Crystal, Symmetry, Theory, Result
Sr4ZnFe3O12, Im-3m, r²SCAN, spin-wave stiffness 348 meV Å²; exchange stiffness constant 6.3 pJ/m
spinel MnFe2O4, Fd-3m, r²SCAN, average spin moment m_s per Mn site including the moments it induces 4.61 μ_B; average spin moment m_s per Fe site including the moments it induces 4.81 μ_B
KH2PO3S, Cm, r²SCAN, S a-axis RMS displacement at 298 K 0.151 Å; r.m.s. amplitude of vibration of sulfur parallel to the b axis at 298 K 0.140 Å; root-mean-square displacement of sulfur along the c axis at 298 K 0.110 Å
AgMgGaTe3, Cm, r2SCAN+rVV10, one-dimensional rms displacement of Ag atoms at 298 K 0.179 Å; one-dimensional rms displacement of Mg atoms at 298 K 0.145 Å; one-dimensional rms displacement of Ga atoms at 298 K 0.127 Å; one-dimensional rms displacement of Te atoms at 298 K 0.131 Å